Computed values

| Formula | Symmetry | Method | Remark | Result |
|---|---|---|---|---|
| LiI₂ | P1̄ | r²SCAN | - | lowest optical phonon frequency at Γ (imaginary shown as negative) 15.11 cm-1; ⟨ε∞⟩ 4.325; mean long-wavelength refractive index 2.080 |
| Ca₃IrAl₃Si₂ | P6̄2m | SCAN | - | enthalpy of formation -0.6 eV atom⁻¹ |
| CdAl₂SnO₆ | P3̄m1 | HSE06+D3(BJ) | - | calculated band-gap energy 0.5 eV |
| Co₃RuPd₄Si₄ | I4̄2m | HSE12s | doubtful: the cell isn't fully relaxed | atomic volume 14 Å³ per atom |
| wurtzite manganese(II) telluride | P6₃mc | r²SCAN | not the ground state | net magnetic moment μ 2.5 μ_B/atom |
| Mg₂InSbO₆ | R3 | SCAN | doubtful: it includes the strain energy of another functional's geometry | enthalpy of formation -2.3 eV atom⁻¹ |
| TaSn₃S₅Se₃ | Pm | rVV10 | - | calculated band-gap energy 0.0 eV |
| Ba₂CuO₂I | R3̄m | r²SCAN | - | density ρ 4.942 g/cm^3; average nearest-neighbor distance 2.371 Å; unit cell dimension a 4.347 Å; unit-cell edge length c 30.61 Å; average nearest-neighbor distance at the 2-coordinate Cu site 1.797 Å |
| nickel metasilicate (NiSiO₃) | R3̄ | MACE-MPA-0 (machine-learned potential) | without LO-TO splitting | maximum zone-center phonon frequency (no LO-TO splitting) 763 cm-1 |
| In5P4As | R3m | PBEsol | - | enthalpy of formation -0.2 eV atom⁻¹ |
| Ti3InO | Cmmm | PBEsol+DMFT | - | largest long-lived d-shell local moment in the paramagnetic state 0.220 μB; highest instantaneous on-site magnetic moment of the d electrons 1.642 μB; m*/m_band 1.296 |
| MgCdO2 | R-3m | HSE06 | - | calculated direct band gap 3.386 eV |